Task: estimate the HSEsol result for Al2In4NP5 (Pm).
Answer: calculated largest Eg near the Fermi energy 0.383 eV and calculated HOMO-LUMO energy gap ΔEHL 0.383 eV